Computed values

At the r2SCANh level, cubic dicalcium stannide (No. 225) shows a formation energy of -0.77 eV per atom.

At the r2SCAN level, NpO2 (Fm-3m) shows a largest atomic moment of 2.69 μB, a magnetisation of 0.87 T and a lead of parallel spins over the best other order of 11.6 meV per magnetic atom.

Experiment gives NaFeO2 (phase not stated) a formation enthalpy of -706.1 kJ/mol (298.15 K). At the r2SCAN+U level, NaFeO<sub>2</sub> (sodium ferrite) (No. 194) shows a formation energy of -1.79 eV per atom.

At the r2SCAN+rVV10 level, SbCH<sub>3</sub>Cl<sub>2</sub> (No. 11) shows a magnetic moment of 0.00 μB per atom.

According to r2SCAN+rVV10, barium mercury tin telluride (BaHgSnTe<sub>4</sub>) (No. 82) has a formation energy of -0.72 eV per atom.

According to r2SCAN, the Hf-W-Re compound Hf<sub>2</sub>WRe<sub>3</sub> (No. 40) has a formation energy of -0.39 eV per atom.

According to LDA, the Sc-Co compound Sc<sub>3</sub>Co (No. 63) has a magnetic moment of 0.00 μB per atom.

At the r2SCAN level, yttrium iridium boride (YIrB) (No. 62) shows a volume of 16.6 Å³ per atom.

At the r2SCAN level, magnesium nickel hydride (MgNiH<sub>6</sub>) (No. 131) shows a density of 2.39 g/cm³, an energy above competing phases of 66 meV/atom and a cohesive energy of 2.61 eV/atom.

According to r2SCAN, rubidium manganese oxide (RbMnO<sub>2</sub>) (No. 62) has a spin polarisation of a current along its best direction of 0.0 %, a largest altermagnetic splitting of 0.00 eV, a mean altermagnetic splitting of 0.000 eV and a lead of the best altermagnetic order over the best other of -68.3 meV per magnetic atom.

In experiments on AlAs (F-43m), the cohesive energy is 178 kcal/mol (four-coordinate structure). In experiments on AlAs (cubic, F-43m), the density is 3.76 g/cm³ (300 K). According to r2SCAN+rVV10, AlAs (aluminum arsenide) (No. 55) has a density of 3.65 g/cm³, an energy above competing phases of 46 meV/atom and a cohesive energy of 3.96 eV/atom.

According to HSE06, Cu<sub>2</sub>SnBr<sub>3</sub>Cl<sub>3</sub> (No. 146) has a volume of 29.5 Å³ per atom.

At the r2SCAN+rVV10 level, KAgMn3Se4 (Cmm2) shows a magnetic moment of 0.00 μB per atom.

At the LDA against the same mixture level, tetragonal Cu<sub>3</sub>AsS<sub>4</sub> (compare: mixture) shows an energy in LDA above the mixture of its competing phases of 23 meV per atom.

At the r2SCAN level, the Sr-Au compound SrAu<sub>2</sub> (No. 191) shows a density of 10.47 g/cm³, a cohesive energy of 3.67 eV/atom and a states at Fermi level of 0.29 per eV per atom.

According to PBE, rubidium tungsten nitride (Rb<sub>3</sub>WN<sub>3</sub>) (No. 12) has a formation energy of -0.31 eV per atom.

According to r2SCAN, Cs<sub>2</sub>TlBF<sub>6</sub> (No. 225) has a calculated band gap of 5.79 eV.

According to r2SCAN, LiNiFeV<sub>2</sub>O<sub>8</sub> (No. 2) (element: Li) has an energy above rivals once emptied of Li of 46 meV per atom.

When CrF3 (R-3c) is measured, the density is 3.78 g/cm³. At the r2SCAN+U level, CrF3 (P42/mnm) shows a density of 3.85 g/cm³ and an energy above competing phases of 37 meV/atom.

At the PBE level, tin fluoride (SnF<sub>3</sub>) (No. 221) shows a formation energy of -2.31 eV per atom.

At the HSE06 level, thallium silver sulfide (TlAgS<sub>2</sub>) (No. 122) shows a volume of 25.8 Å³ per atom.

According to r2SCANh, CaSbO<sub>2</sub>Br (No. 11) has a magnetic moment of 0.00 μB per atom.

According to PBE, the Cs-Ba-Bi compound CsBaBi (No. 129) has a volume of 56.5 Å³ per atom.

At the r2SCAN level, yttrium tantalum nitride (Y<sub>3</sub>Ta<sub>2</sub>N<sub>6</sub>) (No. 139) shows a calculated band gap of 0.00 eV.

According to PBE, neodymium platinum antimonide (NdPtSb) (No. 216) (remark: 4f levels left out) has a calculated band gap of 0.15 eV.

According to r2SCAN+rVV10, the Ba-Tc-Bi compound BaTc<sub>2</sub>Bi<sub>2</sub> (No. 139) has a density of 9.39 g/cm³, an energy above competing phases of 500 meV/atom, a cohesive energy of 4.11 eV/atom and a states at Fermi level of 0.58 per eV per atom.

According to r2SCAN, manganese ruthenium oxide (MnRuO<sub>4</sub>) (No. 109) has a formation energy of -1.60 eV per atom.

According to r2SCAN, uranium iridium beryllium silicide (UIr<sub>2</sub>BeSi) (No. 129) has a volume of 15.6 Å³ per atom.

At the r2SCAN+U+rVV10 level, cobalt tungsten chloride (CoWCl<sub>5</sub>) (No. 67) shows a volume of 26.0 Å³ per atom.

According to r2SCAN, chromium ruthenium rhodium antimonide (CrRuRhSb) (No. 216) has a shear modulus of 72 GPa and a Young's modulus of 192 GPa.

According to r2SCAN, titanium chromium hydride (TiCr<sub>2</sub>H<sub>6</sub>) (No. 139) (no spin) has a calculated band gap of 0.00 eV.

According to r2SCAN+rVV10, thallium gold iodide (TlAuI<sub>3</sub>) (No. 14) has a formation energy of -0.34 eV per atom.